{"formula": "a free-standing (100) film of 8 cation layers cut from rock salt (Fm-3m) GaN", "case": "2×2 cell, with 3 H2O taken up on each face per 36 Å² cell", "xc": "r²SCAN on r²SCAN+rVV10 geometries", "remark": "not checked against measurements; it may have no barrier to the lower form; only metastable", "energy relative to the bulk wurtzite (P63mc) phase and free H2O at 0 K [meV per cation]": 756.7}